Calculated properties

| Compound | Space group | Functional | Result |
|---|---|---|---|
| Rb$_{2}$Pb$_{4}$O$_{7}$ | P$\bar{1}$ | DFT (r2SCAN) | average net Bader charge per Rb atom 0.85 e; average net Bader charge per Pb atom 1.64 e; average net Bader charge per O atom -1.18 e |
| MgWNi$_{14}$ | P4/mmm | DFT (r2SCAN) | V$_{zz}$ at the Mg nucleus 0.01 ×10²¹ V/m²; V$_{zz}$ at the W nucleus -2.93 ×10²¹ V/m²; η$_{Q}$(W) 0.00 |
| BiAsO4 | Pmn21 | DFT (r2SCAN) | energy separation ΔE to the next valence band 0.00 eV |
| Ti3Co2Zn | P4/mmm | DFT (r2SCAN) | G 78.1 GPa; tensile modulus 199 GPa; negative ratio of transverse to axial strain 0.27; crystal density 6.46 g/cm^3; hydrostatic bulk modulus 146 GPa; elastic anisotropy index Aᵁ 0.32 |